{"formula": "ordered Zn0.25Cd0.75O", "sg": "P-43m, cubic", "xc": "HSE", "remark": "doubtful: it includes the strain energy of another functional's geometry", "excess enthalpy over a mechanical mixture of F-43m ZnO and F-43m CdO [meV/atom]": 17.14}
{"formula": "ordered Zn0.5Cd0.5O", "sg": "P-4m2, tetragonal", "xc": "PBEsol+D3(BJ)", "remark": "doubtful: it includes the strain energy of another functional's geometry", "excess enthalpy over a mechanical mixture of F-43m ZnO and F-43m CdO [meV/atom]": 17.77}